DFT results

With AFQMC on the volume (against r²SCAN), we obtain for 3C-SiC [F-43m] an AFQMC volume correction of 0.3 %. Calculations on orthorhombic NaGe2N3 [Cmc21] with AFQMC on the volume (against r²SCAN) yield an AFQMC volume correction of 0.4 %. With AFQMC on the volume (against r²SCAN), we obtain for LiBa2IO6 [Fm-3m] an AFQMC volume correction of -1.7 %.